* a-InGaZnO4, O atom (bonded to 1 In and 2 Ga; 3.87 Å from the defect) at an O vacancy (charge +2; the missing O was bonded to 3 In and 1 Zn; nearest metals Zn at 1.7 Å, In at 2.2 Å, In at 2.3 Å, Ga at 3.1 Å and Ga at 3.3 Å): LAK on r²SCAN geometries (remark: such values missed their lab check; a learned potential made the glass; includes a lasting rearrangement of the glass) C_Q(¹⁷O) 3.61 MHz
* amorphous In-Ga-Zn oxide (In:Ga:Zn = 2:1:1), O atom (bonded to 3 In and 1 Zn; 3.85 Å from the defect) at an O vacancy holding one H (charge -1; as H on metal; the missing O was bonded to 2 In and 1 Ga; nearest metals Ga at 1.5 Å, In at 1.7 Å, In at 2.3 Å, Ga at 3.8 Å and In at 3.9 Å): LAK on r²SCAN geometries (remark: such values missed their lab check; a learned potential made the glass; metals trap two of the electrons, and in HSE06 such forms are almost never as stable as charge +1) C_Q(¹⁷O) -1.80 MHz
* a-InGaZnO (In:Ga:Zn = 1:3:2), O atom (bonded to 2 In and 1 Ga; to 3 In and 1 Ga without the defect; 2.39 Å from the defect) at an O vacancy (charge +2; the missing O was bonded to 2 In and 1 Zn; nearest metals In at 2.2 Å, In at 2.5 Å, Zn at 2.7 Å, Ga at 3.4 Å and Ga at 3.5 Å): HSE06 on r²SCAN geometries (remark: such values missed their lab check; a learned potential made the glass; includes a lasting rearrangement of the glass; the sign means little, as η is near 1) C_Q(¹⁷O) 4.24 MHz